LaF3(0001), ligand transfer F* + AlCl3 → Cl* + AlFCl2, which hands Cl to a top La atom (originally bonded to 9 F), 1.33 nm² cell / r²SCAN+rVV10 / chlorine-lanthanum distance in the transition-state geometry, for the bond that forms 2.86 Å / aluminum-fluorine distance in the transition-state geometry, for the bond that forms 1.75 Å / r(Al-Cl) at the TS, bond broken 2.80 Å / lower bound on the imaginary frequency of the transition state 100 1/cm